{"formula": "TaNi5Al4", "sg": "#123", "xc": "r²SCAN", "formation energy [eV/atom]": -0.58}
{"formula": "YVB4", "sg": "P6/mmm", "xc": "optB88-vdW", "remark": "doubtful: it includes the strain energy of another functional's geometry", "formation energy [eV/atom]": -0.69}
{"formula": "SrSiP", "sg": "#129", "xc": "RPA@r²SCAN", "remark": "doubtful: it includes the strain energy of another functional's geometry", "formation energy [eV/atom]": -0.61}
{"formula": "Al3BNP3", "sg": "Cm", "xc": "LDA", "remark": "doubtful: it includes the strain energy of another functional's geometry", "formation energy [eV/atom]": -0.48}
{"formula": "ZnRh2NiC", "sg": "#123", "xc": "RPA@r²SCAN", "formation energy [eV/atom]": -0.10}
{"formula": "TlNaS", "sg": "#129", "xc": "HSE06", "formation energy [eV/atom]": -0.69}
{"formula": "Al2GaN2As", "sg": "#156", "xc": "RPA@r²SCAN", "formation energy [eV/atom]": -0.71}
{"formula": "CsTlSnF6", "sg": "#149", "xc": "rSCAN", "remark": "doubtful: it includes the strain energy of another functional's geometry", "formation energy [eV/atom]": -2.70}
{"formula": "TiSi4C5", "sg": "#156", "xc": "optB88-vdW", "formation energy [eV/atom]": -0.23}
{"formula": "Cu2ZnGeSe4", "sg": "#82", "xc": "r²SCAN", "formation energy [eV/atom]": -0.44}
{"formula": "Cu2AsTe", "sg": "#187", "xc": "mBEEF", "formation energy [eV/atom]": 0.02}
{"formula": "Be2Zn5S4Se3", "sg": "#160", "xc": "r²SCAN", "formation energy [eV/atom]": -0.94}